PBEsol on r2SCAN+rVV10 geometries predicts that an isolated slab with 5 metal-atom layers built from bulk P42/nmc HfO2 in the (101) orientation (NH3 adsorbed on both surfaces at 1 per 45 Å² each, indexed to lattice parameters 3.6, 3.6 and 5.2 Å) (remark: not checked against measurements; it may have no barrier to the lower form; sensitive to the arrangement of H; only metastable) has an absolute vacuum-level difference between the two surfaces of 0.00 eV. LDA on r2SCAN+rVV10 geometries predicts that a polar o-phase (Pca21) ZrO2 (100) film with 6 layers of metal ions and vacuum on both sides (polarization along c, NH substituted for O on both surfaces, 1 per surface per 26 Å² cell) (remark: not checked against measurements; sensitive to the arrangement of H) has an absolute vacuum-level difference between the two surfaces of 0.00 eV. LDA on r2SCAN+rVV10 geometries predicts that an isolated slab with 6 metal-atom layers built from bulk P42/nmc Hf0.5Zr0.5O2 in the (110) orientation (hkl relative to a 3.6 Å × 3.6 Å × 5.2 Å cell, alternating Hf and Zr cation planes, each surface covered with 2 HCl per 26 Å² cell) (remark: not checked against measurements; it may have no barrier to the lower form; sensitive to the arrangement of H; only metastable) has an absolute vacuum-level difference between the two surfaces of 0.01 eV.